Calculations on Cu₃CdSn₂O₆ [P4mm, No. 99] with r2SCAN+rVV10 (remark: doubtful: a missing or small moment may come from starting with too little spin, or none) yield a D(E) averaged from about 0.4 eV below to about 0.4 eV above E_F of 0.249 states/eV per atom.
Calculations on Zn₂Pb₂SSe₂Te [Amm2, No. 38] with r²SCAN yield an energy at which optical absorption first reaches 10 per micrometre of 1.793 eV, a 589 nm reflectivity of 34.08 %, an optical constant n at 589 nm of 3.534, an optical constant k at λ = 589 nm of 0.942, an optical constant n at 193 nm of 1.329 and an optical constant k at λ = 193 nm of 1.846.
With r²SCAN, we obtain for CaNiGa₆ [P4/mmm, No. 123] a V/N of 17.6 Å³/atom.
Calculations on ZrTi₃Se₆Te₂ [P3m1, No. 156] with HSE06 yield a theoretical band gap of 0.00 eV.